Q: What does r²SCAN give for half-Heusler CoSbZr?
A: The harmonic average of the effective mass of holes over crystal directions is 1.193 m0.

Q: What does GFN1-xTB (tight binding) give for C$_5$PbSi$_4$ in R3m, no. 160 (+1.2% biaxial strain parallel to (0001))?
A: The harmonic average of the effective mass of holes over crystal directions is 1.496 m0, the strain energy is 4.683 meV per atom and the average in-plane stress (σ$_{xx}$ + σ$_{yy}$)/2 (tensile > 0) is 4.964 GPa.